DFT results

Within HSE06, a two-dimensional crystal of Cr₂Te₂BrI (remark: doubtful) is found to have a work function of 5.7 eV. a (100)-oriented orthorhombic Ag₅Sn surface (No. 65) (6.3 Å film) was studied in WC, where its work function equals 4.2 eV. a (100)-oriented tetragonal TiCo₃ surface (No. 139) (3.6 Å film) was studied in r²SCAN (remark: doubtful), where its work function equals 3.7 eV. a (101̄0)-oriented rhombohedral YSc₂Pd₄In surface (No. 166) (6.7 Å film) was studied in r2SCAN+D3(BJ), where its work function equals 3.4 eV. Within r²SCAN, the (10-10) surface of Sc2TiB6 (P6/mmm) (9.3 Å film) is found to have a work function of 3.7 eV. Within r²SCAN, a film with its surfaces parallel to the (100) planes of YNi₂Zn₄ (about 10 Å thick (on the ordered crystal's own axes)) is found to have a work function of 4.1 eV. Within PBEsol, a (010) film of Nb5Ni (about 13 Å thick ({110} on the underlying cubic axes)) is found to have a work function of 4.7 eV. Within r²SCAN, a film with its surfaces parallel to the (010) planes of HfIn₂ (about 14 Å thick, with Cd for the outermost In) is found to have a work function of 4.2 eV.